The (10-10) surface of PdAuIn2 (space group P-3m1) was studied in RPBE (remark: relaxed again to a volume 9% larger than its try's), where its adsorption energy of CO by RPBE equals -0.20 eV, its adsorption energy of COOH by RPBE equals 0.06 eV and its adsorption energy of CO less that of COOH by RPBE equals -0.25 eV.
Within r2SCAN+rVV10, Hf2Se3S3 (space group Pm) is found to have a formation energy of -1.2 eV per atom.
MgMnF5 (space group C2/c) was studied in r2SCAN+rVV10 (remark: the magnetic order is undecided), where its magnetic moment equals 0.0 μB per atom.
L12 TiAl3 (space group Pm-3m) (compare: structure) was studied in PBEsol against the same structure relaxed again, where its energy in PBEsol above the lower structure in its try's report equals 35 meV per atom.
the SnGeTe2 (010) surface (space group Pm) was studied in band alignment in G0W0 (on r2SCAN's bands), where its ionisation energy by G0W0 equals 4.78 eV and its electron affinity by G0W0 at the most stable face equals 4.50 eV.
Within r2SCAN+rVV10, the Sn3Te (100) surface (space group P4/mmm) is found to have a work function of 3.9 eV.
zeta-Ti4N3 was studied in r2SCAN+rVV10, where its computed band gap equals 0.0 eV.
The C interstitial in La2ZnO4 (space group Pnma) was studied in r²SCAN (remark: with the framework broken), where its binding energy of one added C atom equals -3.31 eV.
Within HSEsol, SrCa2Sb2 (space group P-3m1) is found to have a magnetic moment of 0.0 μB per atom.
AuIn3P2Te2 (space group P-4m2) was studied in r2SCAN+rVV10, where its density equals 6.15 g/cm³, its energy above competing phases equals 66 meV/atom and its cohesive energy equals 3.25 eV/atom.
the Mg2ZnSeS2 (010) surface (space group Cmc21) was studied in r2SCAN+rVV10, where its surface energy equals 0.6 J/m².
Within r2SCAN+U, Ca3FeAlZr2SiO12 (space group I-42d) is found to have a volume of 12 Å³ per atom.
the Hf3CuO (130) surface (space group Cmcm) was studied in r²SCAN, where its work function equals 3.8 eV.
Within r²SCAN, Cs3GaO3 (space group P21/c) is found to have a volume of 23 Å³ per atom.
the Na2VO3 (011) surface (space group Pnma) was studied in HSE06, as a correction to r2SCAN+rVV10, where its ionisation energy by HSE06 equals 3.42 eV and its electron affinity by HSE06 at the most stable face equals -0.22 eV.
BiTeSe (space group C2/m) was studied in HSE06, where its computed band gap equals 1.1 eV.
Within HSE06, BiNb3O9 (space group P21/m) is found to have a computed band gap of 3.4 eV.
Gd4Mg3Co2 (space group P2/m) was studied in r²SCAN, where its largest atomic moment equals 7.27 μB, its magnetisation equals 1.52 T and its size of the spin polarisation at Fermi level equals 0.00 %.
TiTa6Mo5 (space group Cmmm) was studied in r²SCAN (remark: the magnetic order is undecided), where its largest atomic moment equals 0.33 μB, its magnetisation equals 0.04 T, its size of the spin polarisation at Fermi level equals 1 % and its lead of parallel spins over the best other order equals 2 meV per magnetic atom.
Within r²SCAN, the fcc titanium (001) surface is found to have a surface energy of 1.8 J/m². When Ti (phase not stated) is measured, the mean surface energy is 1.7 J/m² (high temperature, printed temperature unit doubtful).
Within r²SCAN, the neutral Mg vacancy in cubic magnesium germanide (magnesium chemical potential at its upper limit) is found to have a formation energy of 1.6 eV.
NiBe3Cd4Sn8P16 (space group I-4) was studied in r²SCAN, where its shear modulus equals 36 GPa and its Young's modulus equals 93 GPa.
Ge2As2O7 (space group C2/c) was studied in HSE06, where its volume equals 21 Å³ per atom.
Within r²SCAN, MnCo2 (space group P-3m1) is found to have a density of 8.08 g/cm³, an energy above competing phases of 108 meV/atom, a cohesive energy of 4.27 eV/atom and a states at Fermi level of 0.59 per eV per atom.